Formula & Space group & Method & Calculated minimum direct band gap [eV] & Calculated E_g^SOC [eV] \\
\hline
GaGeO3 & P-31m & HSE06 & 4.03 & 3.93 \\